Simulation summary

Zr2TiN (P63/mmc), (10-12) surface by r2SCAN -> surface formation energy 1.74 J m⁻²
Cu₃NiO₆ (Cmmm, orthorhombic), (241)-oriented surface by r2SCAN (remark: perhaps lowered by a distortion) -> surface formation energy 1.01 J m⁻²
Cr₂B₃ (Cmcm, orthorhombic), (131)-oriented surface, without spin polarization by r2SCAN -> surface formation energy 2.00 J m⁻²
D024 HfPt₃ (P6₃/mmc, hexagonal), (20-21)-oriented surface by r2SCAN -> surface formation energy 2.31 J m⁻²
Rh₃Cu₂Sb (P-3m1, trigonal), (10-13)-oriented surface by r2SCAN+rVV10 -> surface formation energy 2.13 J m⁻²
Ba₄In₂Te₂Se₅ (P4/mbm, tetragonal), (211)-oriented surface by r2SCAN+rVV10 -> surface formation energy 0.60 J m⁻²
NdNiAl (P-62m), (10-10) surface, no spin by r2SCAN -> surface formation energy 1.35 J m⁻²
Cu₃SbTe₄ (I-42m, tetragonal), (112)-oriented surface by r2SCAN+rVV10 -> surface formation energy 0.42 J m⁻²
PdSi (P2₁3, cubic), (100)-oriented surface by r2SCAN -> surface formation energy 0.44 J m⁻²
BaCa₂MgSi₂O₈ (P-3, trigonal), (01-12)-oriented surface by r2SCAN -> surface formation energy 1.14 J m⁻²
Ho2Al3Si2 (C2/m), (311) surface by r2SCAN -> surface formation energy 1.19 J m⁻²
Ba6Ga7O16 (I-43d), (310) surface by r2SCAN -> surface formation energy 0.63 J m⁻²